Within r2SCAN + T-matrix and Boltzmann transport, zinc-site vanadium in GaInO<sub>4</sub>Zn (R3m, no. 160) (orientationally averaged, ordered configuration, +3 charge state, without scattering by free carriers) (remark: this method missed its lab check on dopants that give free carriers; the defect's scattering is probably a little low; the real, disordered material conducts heat much less well) is found to have a defect concentration for a 10% reduction in lattice thermal conductivity at room temperature of 1.7e+19 per cm³ and a defect concentration for a 50% reduction in lattice thermal conductivity at room temperature of 4.1e+20 per cm³.